DFT results

compound  symmetry  system  functional  remark  result
the gas-phase dissociative electron attachment e⁻ + TeMe(NEt2) → Te(NEt2) + CH3⁻  -  -  ωB97M-V//ωB97X-D3(BJ)  not checked against measurements  thermodynamic threshold (T = 0 K) 2.01 eV
threefold-coordinated C atom on a top-layer Si site (three C neighbors, one dangling bond) near the polar 4H-SiC/SiO2 interface in model 4  -  0.9 Å into the 4H-SiC from interface 1, the Si face, (0001), of 4H-SiC against SiO2, total charge -1, reaction: C-H → bare C + H in a nearby bond  r2SCAN  one path at one site in one model; the bonds that change differ from those named; the products have a lower arrangement; only H's modes are counted, with one too many at the saddle; the same calculation in HSE06 missed its lab check  ZPE(TS) − ZPE(initial state), H isotope -0.053 eV; zero-point energy of the transition state minus that of the reactant state, with deuterium -0.038 eV; zero-point energy correction to the reverse barrier for hydrogen -0.035 eV; ΔZPE‡_rev (D) -0.025 eV; ΔE_ZPE (reaction, H) -0.018 eV; change in reaction energy due to zero-point energy, deuterated -0.013 eV
aqueous-phase reaction in which the HO2⁻ anion oxidizes the Si-H bond of a SiH(SiH3)(OH)-H cluster used to model silicon  -  3 further explicit waters, etchant at 1 mol/L, multistep oxidation  ωB97M-V/SMD//B3LYP-D4  this method missed its lab check  relative Gibbs energy of the pre-reactive complex (25 °C, separated reactants as zero) -8.1 kJ mol⁻¹; ΔG_TS1 relative to the sum of the isolated reactants (Si–O bond making, T = 25 °C) 16.6 kJ mol⁻¹; Gibbs free energy of the intermediate (adduct) relative to the separated reactants at 25 °C -6.1 kJ mol⁻¹; Gibbs free energy of the product complex relative to the separated reactants at 25 °C -441.3 kJ mol⁻¹
rock-salt MgO  -  complex of boron replacing magnesium and boron replacing magnesium, charge +2, Ci symmetry, local vibrational mode: the 2nd highest of 8, shared by the defect's B and B  r2SCAN  -  mode kinetic energy fraction on the second of the defect's two B atoms 0.43; kinetic energy distribution (KED) fraction for one of the two B atoms in the defect 0.31; kinetic energy distribution (KED) fraction for the more strongly contributing of 2 O atoms located 1.38 Å from the defect B 0.11; kinetic energy distribution (KED) fraction for the more weakly contributing of 2 O atoms located 1.38 Å from the defect B 0.08; vibration angle from a ⟨111⟩ direction for the other defect B atom 22 degrees
amorphous InZnO_x (In/Zn = 1/5)  -  Zn atom (neighbours O at 1.88, 1.89 and 1.89 Å; nearest metal Zn at 2.74 Å; 2.58 Å from the defect) at an O vacancy (charge +2; the missing O was bonded to 2 In and 2 Zn; nearest metals Zn at 2.0 Å, In at 2.4 Å, Zn at 2.6 Å, In at 2.9 Å and Zn at 3.3 Å)  LAK ΔSCF on r2SCAN geometries  not checked against measurements; a learned potential made the glass; without the cell's charged background, about 0.2 eV higher per unit of positive charge  XPS chemical shift ΔE_b of the Zn 2p level relative to its mean in the defect-free film 0.70 eV
amorphous In-Ga oxide (In:Ga = 3:1)  -  In atom (bonded to 6 O; 3.70 Å from the defect) at an O vacancy holding one H (charge +1; as H on metal; the missing O was bonded to 3 In and 1 Ga; nearest metals In at 2.1 Å, Ga at 2.2 Å, In at 2.2 Å, In at 2.5 Å and In at 3.4 Å)  LAK on r2SCAN geometries  such values missed their lab check, which had only other elements; a learned potential made the glass  C_Q(¹¹⁵In) 163 MHz
Mg-Si co-doped h-BN-like GaN (8.33% Mg, 8.33% Si of cation sites), constrained to be planar  -  clamped to the wurtzite phase's (0001) plane at -2% biaxial strain, one quasi-random Ga40Mg4Si4N48 cell  r2SCAN+rVV10  -  average effective coordination number of N 3.1; mean bond length around N 1.817 Å
hydroxylated β-Ga2O3(010), with 5.8 terminal OH and 5.8 bridging OH per nm²  -  reaction O-H* + O-ZnEt* → (O)2Zn* + C2H6 (later ligand exchange; following O-H* + ZnEt2 → O-ZnEt* + C2H6; the grafted Zn is bonded to one O and two OH of the surface), 1.37 nm² cell  HSE06-D3(BJ)//r2SCAN+rVV10  not checked against measurements  reaction energy with products at infinite separation -0.01 eV; E_rxn, adsorbed final state, no desorption -0.36 eV; desorption energy of the gaseous product 0.35 eV
alpha-GaN  -  complex of manganese replacing gallium and beryllium replacing gallium, charge -1, spin 2, about Cs symmetry, nucleus: Mn with 4 N at 1.92 to 2.04 Å, part of the defect and with the most spin  DD-PBE0 on HSE06 geometries  -  Voronoi spin population of the atom 3.784 electrons
amorphous In2O3  -  O atom (of a hydroxyl; neighbours In at 2.19 Å (which has 6 O), In at 2.32 Å (6 O), In at 2.43 Å (7 O); H at 0.976 Å; 0.98 Å from the defect) at interstitial H (charge +1; as a hydroxyl; nearest metals In at 2.4 Å, In at 2.7 Å, In at 2.7 Å, In at 2.8 Å and In at 2.8 Å)  r2SCAN  not checked against measurements; a learned potential made the glass; without the cell's charged background, about 0.2 eV higher per unit of positive charge; with the core hole its sign may differ  initial-state chemical shift of the O 1s binding energy from its mean in the defect-free film 0.65 eV; initial-state O 1s core-level shift (CLS) from the same atom's binding energy in the pristine structure 1.10 eV
P at the coincidence interface of Ru(0001) with N-terminated wurtzite AlN(000-1)  -  one solute atom per 0.76 nm², matched at 4:3 surface cells, rotated by 30°, AlN strained by 0.5% and 0.5%  r2SCAN  this method missed its lab check; an idealized interface, with no sites tried inside the AlN; includes a transfer of charge that parted faces wouldn't have  solute-induced change in the work of separation per solute atom in the Rice-Wang model, solute on the AlN side after fracture (negative = embrittling) -1.39 eV; solute effect on work of separation, ΔW_sep per unit area, solute on the AlN cleavage surface -0.29 J m⁻²
the aqueous cleavage of the Ge-O bond of Ge(GeH3)3-OGeH3 (a cluster model of germanium's native oxide) by HF with H3O⁺  -  3 further explicit waters, etchant at 1 mol/L, its parts already together, associative path  ωB97M-V/SMD//B3LYP-D4  this method missed its lab check  gas-phase electronic contribution to ΔG‡ at 25 °C -111.9 kJ mol⁻¹; implicit solvation contribution to the free energy barrier at 25 °C 54.3 kJ mol⁻¹; ZPE correction to the activation free energy at 25 °C 9.5 kJ mol⁻¹; thermal enthalpy component of the free energy barrier at 25 °C 1.9 kJ mol⁻¹; -TΔS term in the Gibbs free energy barrier at 25 °C 55.0 kJ mol⁻¹
*Al(CH3)3I + *Cu → *Al(CH3)2I + *Cu(CH3) on CuAl2(101) (θ phase, Al/Cu-terminated)  -  -  rev-vdW-DF2  the saddle is only one stage's, and another may be higher; DFT didn't follow the whole path  breaking Al-C bond distance at the TS 2.62 Å; C-Cu bond length in the transition state (forming bond) 2.10 Å; ν_imag of the transition state (magnitude, slab frozen) 22 1/cm; net Bader charge of the adsorbate at the transition state -1.36 e; zero-point vibrational energy correction to the forward reaction barrier 0.00 eV
a-In–Ga–Zn–O with cation ratio In:Ga:Zn = 1:4:1  -  Ga atom (bonded to 4 O; 3.18 Å from the defect) at an O vacancy (charge 0; the missing O was bonded to 1 In and 2 Ga; nearest metals In at 1.2 Å, Ga at 1.6 Å, Ga at 3.2 Å, Ga at 3.3 Å and Ga at 3.4 Å)  r2SCAN  not checked against measurements; a learned potential made the glass; includes a lasting rearrangement of the glass; with the core hole its sign may differ  initial-state chemical shift of the Ga 1s binding energy from its mean in the defect-free film 0.19 eV; initial-state Ga 1s core-level shift (CLS) from the same atom's binding energy in the pristine structure 0.03 eV
Ta  Im-3m, cubic  randomly distributed substitutional Nb on Ta sites, 12.0 per 100 lattice sites  r2SCAN on PBEsol geometries  -  rough proportion of the projected density of states (PDOS) at the Fermi energy due to tantalum 89 %; rough proportion of the projected density of states (PDOS) at the Fermi energy due to niobium 11 %
the reaction Ru(cyclo[CH2CHCHCHCHCH])* → Ru* + cyclo[CH2CHCHCHCHCH]* on Ru(0001) precovered with 3.9 CO per nm²  -  1.02 nm² cell  r2SCAN+rVV10//rev-vdW-DF2  this method puts whole depositions too far uphill  reaction energy with each species adsorbed separately -0.47 eV
regular Al-O bond near the interface of Al2O3 on GaN(0001)  -  1.1 Å into the amorphous Al2O3 from interface 2, the N face, (000-1), of GaN against Al2O3, total charge 0, reaction: among the atoms of Al-O + HF, a step that breaks Al-O and O-H and forms Al-O and O-H  RPBE  one path at one site in one model; not checked against measurements  energy difference between final and initial states, E_f − E_i 0.37 eV
N2(ads) → 2 N(ads) on Ir(211) covered with 9.1 NH nm⁻²  -  1.09 nm² cell  rev-vdW-DF2  the barrier may be too high, as the path starts above the reactants' lowest state  r‡(N–N), breaking bond 2.10 Å; ν_imag of the transition state (magnitude, slab frozen) 100 1/cm; net Bader charge of the adsorbate at the transition state -1.26 e; zero-point vibrational energy correction to the forward reaction barrier -0.05 eV
β-Si3N4 (0001) surface without adsorbates  -  surface Si atom (bonded to 3 N, and to C of the adsorbate; 0.2 Å below the adsorbate-free surface's top heavy atom; one of 2 alike) beside reacted GaEt3 (split into C2H5Ga (on N) and 2 × C2H5 (on Si)), coverage 0.67 per nm²  r2SCAN ΔSCF on r2SCAN+rVV10 geometries  its lab check passed, but had no case like this; the surface is metastable, as it has a lower form; other products may be lower  BE(Si 2p3/2) relative to E_vac of the surface prior to adsorption (single-line experimental calibration) 106.63 eV; Si 2p3/2 core-level shift with respect to the substrate line -0.17 eV; initial-state term of ΔE_B(Si 2p3/2) relative to the substrate line -0.14 eV; final-state term of ΔE_B(Si 2p3/2) relative to the substrate peak -0.03 eV
slab of Al0.25Ga0.75N with Si3N4-covered polar faces  -  N vacancy (charge 0; spin moment 1 μB; 5.8 Å into the Al0.25Ga0.75N from the interface at the N face (000-1) of Al0.25Ga0.75N; nearest its centre are Al at 1.8 Å, Ga at 1.8 Å and Ga at 1.9 Å) in a stack  PBEsol on HSE06 geometries  atoms' shifts narrowly missed their lab check; one small model of the interface  initial-state N 1s binding-energy shift caused by the defect (mean over 2 atoms 3.1 Å from the defect's centre, the highest in value of 3 sorts there) 0.09 eV; initial-state ΔBE(N 1s) due to the defect (single atom, 3rd highest ΔBE of 3 site types 3.2 Å from defect center) -0.27 eV; defect-induced initial-state N 1s core-level shift averaged over 2 atoms at 3.2 Å from the defect centre, 2nd highest of the 3 groups at that distance -0.08 eV; defect-induced N 1s BE shift without final-state effects (one atom 3.2 Å from the defect center, maximum signed value of the 3 site types there) 0.06 eV; mean defect-induced chemical shift of the nitrogen 1s binding energy (initial state, 3 atoms at 3.3 Å from the defect centre) -0.23 eV; initial-state Ga 2p binding energy shift due to the defect, for a single atom 3.3 Å from the defect centre -0.15 eV
hydroxylated (-111) surface of monoclinic ZrO2 with 4.5 bridging OH groups per nm²  -  surface Zr atom (bonded to 6 O and H; 1.6 Å below the adsorbate-free surface's top heavy atom; one of 2 alike) beside intact adsorbed SiH4, coverage 0.75 per nm²  r2SCAN ΔSCF on r2SCAN+rVV10 geometries  its lab check passed, but had no case like this; a bond of the surface opens; less sure for a transition metal in a compound  Zr 3d5/2 core-level shift with respect to the substrate line -0.05 eV; initial-state term of ΔE_B(Zr 3d5/2) relative to the substrate line -0.10 eV; final-state term of ΔE_B(Zr 3d5/2) relative to the substrate peak 0.05 eV
OsAl  Pm-3m, cubic  vacancy-mediated ruthenium diffusion, on Os's site, paired with a vacancy of Os  r2SCAN  not checked against measurements  solute–vacancy binding enthalpy at 0 K (positive when the pair is bound) 0.04 eV
clean GaAs(110) under +3.0% biaxial strain  -  reaction PH3(g) → PH2* + H* (dissociative adsorption; PH2 goes to the Ga atom and H to the As atom) at two bonded surface atoms (bare Ga and bare As), 1.44 nm² cell  r2SCAN+rVV10  -  d(P–Ga) at the TS (bond formed) 2.37 Å; d(H–As) at the TS (bond formed) 1.77 Å; TS bond length of the P–H bond that is cleaved 1.79 Å; lower bound on the imaginary frequency of the transition state 877 1/cm
interstitial O near the interface of amorphous Al2O3 on amorphous In3GaZn2O8  -  1.5 Å into the amorphous Al2O3 from interface 2, bonded to 2 O at charge +2, bonded to 2 Al + 1 Ga at charge -2  HSE06  one site in one model; the glass itself may hold the carrier; not converged with the cell's size; its depth differs with its charge; this method missed its lab check; includes rebonding  configuration-coordinate difference ΔQ between the +2 and +1 charge states 8.9 amu^½ Å